DFT results

orthorhombic In2Al2N3As (space group Pmm2) was studied in HSE03, where its calculated bandgap equals 0.00 eV.
Within PBEsol+SOC, trigonal Cd3HgZn2Te6 (space group P3m1) is found to have a calculated bandgap of 0.00 eV.
MoAs (space group P4/nmm) was studied in DFT-HSE06, where its calculated bandgap equals 0.00 eV.
Within DFT-HSE06, rhombohedral Pb5Se4Te (space group R3m) is found to have a calculated bandgap of 1.21 eV.
Within DFT-HSE06, orthorhombic Ga6P3As2Sb (space group Pmm2) is found to have a calculated bandgap of 1.41 eV.
Zn2STe (space group P-4m2) (+0.8% uniaxial strain along [001]) was studied in DFT-HSE06, where its calculated bandgap equals 1.92 eV. As measured, unstrained ZnS0.5Te0.5 (alloy) has a band gap of 2.36 eV.
IrSF (space group P3m1) (at 4 GPa) was studied in DFT (LDA), where its calculated bandgap equals 1.04 eV.
Within HSE06+D3(BJ), monoclinic aluminum sulfide (space group C2/m) is found to have a calculated bandgap of 3.21 eV. Experiment gives Al2S3 (wurtzite) a band gap of 4.1 eV (298 K).